Calculated properties

At the r²SCAN on r²SCAN+rVV10 geometries level, a surface Zr atom (bonded to 6 O, and to F of the adsorbate; 0.9 Å below the adsorbate-free surface's top heavy atom; one of 3 alike) beside reacted WF6 (split into F5W (on O and Zr) and F (on Zr)) on clean monoclinic ZrO2(-111) surface (adsorption density 0.75 nm⁻²) (remark: other products may be lower) shows an initial-state Bader charge of Zr (no core hole) of 2.67 e, a Bader charge on Zr in the core-hole state, including the charge of the hole of 2.73 e and a spread of the Zr 3d5/2 initial-state shifts across like atoms (highest minus lowest) of 0.23 eV.